Calculated properties

## CH3NH2(ads) → CH2NH2(ads) + H(ads) on Al-terminated NiAl(100)
r²SCAN+rVV10//rev-vdW-DF2 results
remark: not checked against measurements
reaction energy with each species adsorbed separately: -0.64 eV

## SiF3CH3* dissociation to CH3* and SiF3* on the Si termination of ZrSi2(021) (c < a < b setting)
r²SCAN+rVV10//rev-vdW-DF2 results
remark: not checked against measurements
reaction energy with each species adsorbed separately: -1.10 eV

## reaction iPr-amd* → CH3CH(CH3)NCCH3* + CH3CH(CH3)N* on Al-terminated Ni2Al3(10-11), iPr-amd: N,N'-diisopropylacetamidinate
r²SCAN+rVV10//rev-vdW-DF2 results
remark: not checked against measurements
reaction energy with each species adsorbed separately: -0.97 eV

## decomposition of MoBr2* into MoBr* and Br* over the Mo/Si-terminated (110) facet of MoSi2 in its tetragonal phase
optB88-vdW//rev-vdW-DF2 results
remark: this method puts whole depositions too far uphill
reaction energy with each species adsorbed separately: 0.54 eV